non-crystalline In–Ga–Zn oxide with [In]:[Ga]:[Zn] = 2:3:1, O atom (bonded to 2 In and 1 Ga; 3.23 Å from the defect) at an O vacancy holding one H (charge +1; as H on metal; the missing O was bonded to 1 In and 2 Ga; nearest metals Ga at 1.8 Å, In at 1.9 Å, Ga at 2.8 Å, Ga at 3.3 Å and Ga at 3.4 Å) | LAK on r2SCAN geometries (remark: such values missed their lab check; a learned potential made the glass) | ¹⁷O quadrupolar coupling constant C_Q 4.72 MHz
indium gallium oxide (amorphous, 1 In per 2 Ga), O atom (bonded to 2 In and 1 Ga; to 3 In and 1 Ga without the defect; 2.45 Å from the defect) at an O vacancy holding one H (charge +1; as H on metal; the missing O was bonded to 2 In and 2 Ga; nearest metals Ga at 1.9 Å, In at 2.1 Å, In at 2.3 Å, Ga at 2.5 Å and Ga at 3.7 Å) | HSE06 on r2SCAN geometries (remark: such values missed their lab check; a learned potential made the glass; the structure isn't a minimum in HSE06) | ¹⁷O quadrupolar coupling constant C_Q 4.28 MHz
non-crystalline In–Ga–Zn oxide with [In]:[Ga]:[Zn] = 1:4:1, O atom (bonded to 1 In and 2 Ga; 3.43 Å from the defect) at an O vacancy holding one H (charge +1; as H on metal; the missing O was bonded to 3 Ga; nearest metals Ga at 1.8 Å, Ga at 2.0 Å, Ga at 2.5 Å, Ga at 3.4 Å and In at 3.6 Å) | r2SCAN (remark: such values missed their lab check; a learned potential made the glass) | ¹⁷O quadrupolar coupling constant C_Q 3.83 MHz | electric-field-gradient (EFG) asymmetry η 0.75
gallium zinc oxide (amorphous, 1 Ga per 2 Zn), O atom (of a hydroxyl; neighbours Ga at 1.83 Å (which has 4 O), Zn at 1.98 Å (4 O); H at 1.002 Å; 1.0 Å from the defect) at an O vacancy holding two H (charge +2; as one H on metal and a hydroxyl; the missing O was bonded to 2 Ga and 1 Zn; nearest metals Ga at 1.9 Å, Ga at 1.9 Å, Ga at 2.9 Å, Zn at 3.0 Å and Zn at 3.3 Å) | HSE06 on r2SCAN geometries (remark: such values missed their lab check; a learned potential made the glass) | ¹⁷O quadrupolar coupling constant C_Q 5.75 MHz | electric-field-gradient (EFG) asymmetry η 0.59
indium zinc oxide (amorphous, 1 In per 2 Zn), O atom (bonded to 2 In and 2 Zn; 3.41 Å from the defect) at an O vacancy with one H 2.9 Å away (charge -1; as H on metal; the missing O was bonded to 4 Zn; the metals nearest to the vacant site are Zn at 1.5 Å, Zn at 1.6 Å, Zn at 1.8 Å, Zn at 2.3 Å and Zn at 3.2 Å) | HSE06 on r2SCAN geometries (remark: such values missed their lab check; a learned potential made the glass; it may ionize in a larger cell; metals trap two of the electrons, and in HSE06 such forms are almost never as stable as charge +1) | ¹⁷O quadrupolar coupling constant C_Q 1.96 MHz
non-crystalline In–Ga–Zn oxide with [In]:[Ga]:[Zn] = 2:1:3, O atom (bonded to 2 In, 1 Ga and 1 Zn at 1.84 to 2.29 Å), undefected host, quenched structure no. 5 | r2SCAN with semicore states (remark: such values missed their lab check; a learned potential made the glass) | ¹⁷O quadrupolar coupling constant C_Q -2.27 MHz
indium zinc oxide (amorphous, 5 In per 1 Zn), O atom (bonded to 3 In; to 4 In without the defect; 2.89 Å from the defect) at an O vacancy holding two H (charge 0; as two H on metals; the missing O was bonded to 2 In and 1 Zn; nearest metals Zn at 1.9 Å, In at 2.2 Å, In at 2.4 Å, Zn at 3.2 Å and In at 3.4 Å) | HSE06 on r2SCAN geometries (remark: such values missed their lab check; a learned potential made the glass; the structure isn't a minimum in HSE06) | ¹⁷O quadrupolar coupling constant C_Q 4.45 MHz
glassy InGaZnO4, O atom (bonded to 1 In, 1 Ga and 1 Zn; 3.18 Å from the defect) at an O vacancy holding one H (charge -1; as H on metal; the missing O was bonded to 1 In, 2 Ga and 1 Zn; nearest metals Zn at 1.9 Å, Ga at 1.9 Å, In at 2.5 Å, Ga at 2.9 Å and Ga at 3.1 Å) | LAK on r2SCAN geometries (remark: such values missed their lab check; a learned potential made the glass; it may ionize in a larger cell; metals trap two of the electrons, and in HSE06 such forms are almost never as stable as charge +1; includes a lasting rearrangement of the glass) | ¹⁷O quadrupolar coupling constant C_Q 5.00 MHz